First-principles data

Crystal, Space group, System, Theory, Remark, Result
HgAg2SiTe4, I-42m, -, PET-OMAD-S (machine-learned potential), without LO-TO splitting, highest Γ-point phonon frequency 338 cm-1
Co2PtIrSi4, Pm, -, GGA-PBE, doubtful: it includes the strain energy of another functional's geometry, E_form -0.60 eV per atom
NbTa2HfC4, R3m, -, DFT-LDA, -, density of electronic states g(E) within roughly 0.2 eV on either side of the Fermi level 0.287 states/eV per atom
MgZnBi4O12, Pm, -, r²SCAN+D3(BJ), -, calculated band gap 0.35 eV
Cu3MgO4, P3m1, -, BLYP, -, mean atomic volume 12.2 Å³/atom
pyrite-type zinc diselenide, -, -, DFT-LDA, doubtful: it includes the strain energy of another functional's geometry, E_form -0.30 eV per atom
SbVSe4, P-6m2, -, PBE+D3(BJ), -, density of electronic states g(E) within roughly 0.2 eV on either side of the Fermi level 0.422 states/eV per atom; DOS spin polarization near E_F -22.38 %; largest atomic spin magnetic moment 0.972 Bohr magnetons
ordered Mo2Se0.75Te0.25, P3m1, -, r²SCAN+D3(BJ), -, density of electronic states g(E) within roughly 0.4 eV on either side of the Fermi level 0.697 states/eV per atom
MoWN2Br2, P-6m2, -, PBE+D3(BJ), -, D_calc 8.941 g cm⁻³; average nearest-neighbor distance ⟨d_NN⟩ 2.356 Å; unit-cell edge length a 3.034 Å; lattice parameter c 10.89 Å; average distance from the Br site to its 3 nearest neighbors 2.629 Å
D022 hafnium trialuminide, -, -, MACE-MPA-0 (machine-learned potential), -, elastic stiffness constant C44 94.26 GPa; Poisson's ratio (Hill) 0.193; longitudinal sound velocity v_l (polycrystalline) 6.134 km/s; transverse acoustic velocity v_T in polycrystalline form 3.783 km/s; Debye characteristic temperature from elastic data 484.4 K
ordered In0.5Ga0.5Se, P-3m1, -, PET-OMAD-S+D3(BJ) (machine-learned potential), -, E_form -0.45 eV per atom
MoHfS4, -, isolated sheet, DFT-LDA, -, work function Φ 6.43 eV